compound; symmetry; functional; shear elastic modulus [GPa]; Young's modulus [GPa]
BaLaPd2; P2_1/m, #11; r2SCAN meta-GGA; 15; 41